Li2SeO3 [P-1] was studied in r2SCAN+rVV10, where its conduction-band effective mass equals 1.30 m0.
Within r²SCAN, Zr$_6$Co$_5$Ru [#65] is found to have a heat of formation of -0.38 eV per atom.
Within r²SCAN, La$_6$Rh$_3$Zn [#11] is found to have a plasma energy of 1.72 eV, an rms Fermi velocity ⟨v_F²⟩^(1/2) of 2.03 ×10⁵ m/s, a resistivity–mean free path product (ρλ) of 37.0 ×10⁻¹⁶ Ω m², a smallest intraband plasma frequency of 1.34 eV, a plasma frequency along the direction where it is highest of 1.99 eV and a ρ × λ (best axis) of 29.4 ×10⁻¹⁶ Ω m².
Within r2SCAN with spin–orbit coupling, KAuBr$_4$ [#14] is found to have a r²SCAN bandgap including SOC of 0.94 eV.
Within r²SCAN, Ta$_4$VRu$_3$ [#47] is found to have an elastic shear modulus of 100 GPa, a Young modulus of 267 GPa, a Poisson's ratio ν of 0.33, a crystallographic density D$_x$ of 14.3 g/cm^3, a K of 258 GPa and a Ranganathan–Ostoja-Starzewski anisotropy index of 0.18.
Within HSE, EuPdSbO6 [P-31c] is found to have a computed smallest valence-to-conduction band separation at the same k-point of 2.86 eV.
Within r2SCAN with spin–orbit coupling, Hf$_2$CoRhAs$_2$ [#6] is found to have a r²SCAN bandgap including SOC of 1.07 eV.
Ca2NiPt4Ge3 [P-4m2] was studied in r²SCAN, where its unscreened free-electron (Drude) plasma energy equals 3.63 eV, its minimum principal-axis bare plasma energy ħω_p,min equals 2.72 eV, its lowest plasmon energy equals 14.49 eV, its Q$_{LSP}$ (−ε′/ε″) at 633 nm equals 0.55, its solar absorptance α$_s$ (opaque) equals 40 % and its luminous transmittance T$_{lum}$ for a 10 nm thin film equals 32 %.